| formula | space group | method | result |
|---|---|---|---|
| RbCaNdCl6 | P-31c | r²SCAN+rVV10 | E_form -2.64 eV/atom |
| Sn₂Pd₄LaBa | P-6m2 | r2SCAN | elastic stiffness C11 129 GPa; elastic stiffness C12 59.9 GPa; elastic stiffness C13 41.4 GPa; elastic stiffness C33 78.0 GPa; elastic stiffness C44 18.8 GPa |
| CeRb₃F₇ | Cm | r2SCAN | cell volume per atom 21.3 Å3/atom |
| Y₂GeI₂ | R-3m | r²SCAN+rVV10 shifted to the HSE06 gap | refractive index n (λ → ∞) 3.25; high-frequency dielectric constant ε∞ 10.5; index of refraction at 589 nm 2.75; Δn (long-wavelength limit) 0.688; Δn(589 nm) 0.635; optical absorption edge at 1 μm⁻¹ (direct transitions only) 1.02 eV |
| TiGeTe₃ | Pnma | r²SCAN+rVV10 | DOS at EF 0.082 per eV per atom |
| RhCdCsF₆ | Imma | HSE06 | theoretical Eg (direct) 3.36 eV; theoretical Eg^SOC 3.31 eV |
| RuLa₂ | C2/m | r²SCAN+rVV10 | mean La Bader volume 31.7 Å3; mean Ru Bader volume 26.8 Å3 |
| OsLaGe₃ | I4mm | r2SCAN | mean Bader charge on lanthanum atoms 1.59 e; mean Bader charge on osmium atoms -1.03 e; mean Bader charge on germanium atoms -0.19 e |
| ZnAu₂Cu | I4/mmm | r2SCAN | cell volume per atom 15.0 Å3/atom |
| InPd₄Ba₂As₃ | P-4m2 | r2SCAN | ε′(633 nm) -6.0; ε2 at 633 nm 10 |
| Co₂Ca₄SrN₄ | P4/ncc | r²SCAN shifted to the HSE06 gap | refractive index n (λ → ∞) 2.52; high-frequency dielectric constant ε∞ 6.36; index of refraction at 589 nm 3.06; Δn (long-wavelength limit) 0.023; Δn(589 nm) 0.238; optical absorption edge at 1 μm⁻¹ (direct transitions only) 1.75 eV |
| AgPd₃Te | P2₁/m | r2SCAN | 5p orbital population per Te atom (occupied states) 4.0; DOS-weighted average of E − EF over occupied Te 5p states -4.98 eV |
| ordered Ba₀.₅Sr₀.₅Se₀.₅S₀.₅ | R3m | r²SCAN+rVV10 | electron effective mass for density of states calculations 1.0 m₀; effective density of states in the conduction band at 300 K 2.7e+19 cm⁻³; spacing of the two lowest CBs 2.72 eV; effective mass of holes 0.96 m₀; hole DOS effective mass 1.8 m₀; effective DOS Nv (T = 300 K) 5.8e+19 cm⁻³ |
| Sc₁₄Cu₁₄O₃₇ | P1 | r2SCAN | E_form -2.33 eV/atom |
| Ga₂Na₂O₃ | C2/m | r2SCAN | theoretical band gap 2.91 eV |
| Ga₄CaS₇ | Pmn2₁ | r²SCAN shifted to the HSE06 gap | n (E ∥ a, λ = 589 nm) 2.37; index of refraction along b at a wavelength of 589 nm 2.30; index of refraction along c at a wavelength of 589 nm 2.30 |